optB88-vdW gives LaAgO2 (space group #166) a shear modulus (Hill average) of 22.57 GPa, a Young's modulus (Hill average) of 62.68 GPa, an elastic constant C11 of 142.6 GPa, an elastic constant C12 of 58.24 GPa and an elastic constant C13 of 66.82 GPa.
vdW-DF predicts that Al2NP (space group P3m1) has a shear modulus (Hill average) of 60.82 GPa, a Young's modulus (Hill average) of 151.9 GPa, an elastic constant C11 of 176.3 GPa, an elastic constant C12 of 61.62 GPa, an elastic constant C13 of 49.66 GPa and an elastic constant C33 of 237.9 GPa.
MACE-MPA-0 (machine-learned potential) gives CoRuNi (space group P3m1) a shear modulus (Hill average) of 124.5 GPa, a Young's modulus (Hill average) of 315.9 GPa, an elastic constant C11 of 435.1 GPa, an elastic constant C12 of 163.2 GPa, an elastic constant C13 of 117.4 GPa and an elastic constant C33 of 394.6 GPa.
PBE+D3(BJ) predicts that AgBiSbI (space group #160) (remark: doubtful) has a shear modulus (Hill average) of 11.08 GPa, a Young's modulus (Hill average) of 30.16 GPa, an elastic constant C11 of 61.99 GPa, an elastic constant C12 of 26.75 GPa, an elastic constant C13 of 27.87 GPa and an elastic constant C33 of 42.67 GPa.